r²SCAN gives a Nb–H defect pair (Nb_Hf–H_i) in monoclinic HfO2 (net spin 0 μB at charge +2 and 1 μB at charge +1, in a metastable form at charge +1) (remark: the pair isn't bound at some charges; the host also self-traps holes; such energies were too low in their lab check) a vertical emission energy if radiative (hole capture at charge +1) of 2.12 eV and a vertical photoionization energy (hole release from charge +2) of 3.79 eV.

HSE06 gives a S–vacancy defect pair (S_O–V_O) in α-quartz SiO2 (charge +1, spin 1/2, about C1 symmetry, nucleus: O with 2 Si at 1.61 Å, 1.61 Å from the atom with the most spin) (remark: this charge is never the stable one) a principal ¹⁷O hyperfine value (smallest in size) of -42.7 MHz, a principal ¹⁷O hyperfine value (middle in size) of -43.8 MHz, a principal ¹⁷O hyperfine value (largest in size) of -67.2 MHz and a core-polarization part of the isotropic ¹⁷O hyperfine coupling of 5.44 MHz.